crystal, symmetry, case, theory, hydrogen–boron bond distance in the defect center [Å], average distance between the defect O atom and 2 neighboring B atoms [Å]
h-BN, P63/mmc, "O on N's site next to interstitial H, at the measured lattice, charge 0, Cs symmetry", DFT (PBEsol), 1.209, 1.442